DFT results

1. Mg3F2Br4 (I4/mmm), (100) surface, 15.7 Å film: PBE nearest-neighbor distance averaged over all atoms 2.282 Å, distance between the top and bottom atomic planes of the slab 15.77 Å, minimum atomic pair distance r_min 1.886 Å
2. Sb2NbAsO10 (Amm2): PBEsol (remark: doubtful: it includes the strain energy of another functional's geometry) ΔE_f -1.46 eV/atom
3. TaNb2P3 (P-6m2): r2SCAN density of states within about 0.2 eV of the Fermi energy 0.181 states/eV per atom
4. ordered Ta0.25Nb0.75P (C2), Ti_Nb (site 2 of 2), substitution level 1/12: PBEsol unit-cell edge length a 4.689 Å, unit-cell parameter b 11.28 Å, lattice parameter c 4.685 Å, average nearest-neighbor distance at the 6-coordinate dopant site 2.498 Å, lattice volume change on a per-atom basis -0.202 %
5. TaNbN (P31m), neutral Nb_Ta, supercell of 27 atoms: PBE average displacement of first-nearest-neighbor atoms away from the defect site 0.008 Å, greatest distance moved by any host atom 0.014 Å
6. rock-salt MnO (Fm-3m), neutral O_i, supercell of 32 atoms: PBEsol (remark: not the ground state; doubtful) maximum spin magnetic moment on a single atom 4.135 Bohr magnetons
7. CsBrF (110) (I4/mmm), thickness t = 9.1 Å: PBEsol surface energy σ 0.09 J m-2
8. Sn2Se3S, V substituting for Sn (next to 6 Se) in a sheet, 1 in 12: PBE substitution energy -0.22 eV
9. rock-salt CsI: PET-OMat-S (machine-learned potential) bulk modulus B_0 8 GPa [observed: CsI (B2 (CsCl-type), Pm-3m): bulk modulus = 11.9 GPa]
10. ScTaPt2 (010) (Amm2), thickness t = 8.7 Å: PBEsol WF 4.00 eV
11. ordered MoTe0.25Se1.75, two-dimensional crystal: PBE nearest-neighbor distance averaged over all atoms 2.557 Å, z_max − z_min of the atomic positions 3.557 Å, unit-cell edge length a 6.687 Å, mean separation ⟨d⟩ between selenium and its 3 closest neighbors 2.543 Å, mean separation ⟨d⟩ between tellurium and its 3 closest neighbors 2.717 Å
12. MoSeTe (R3m), two-dimensional crystal, 1-layer-thick film: HSE06@PBE (remark: doubtful) EA 3.05 eV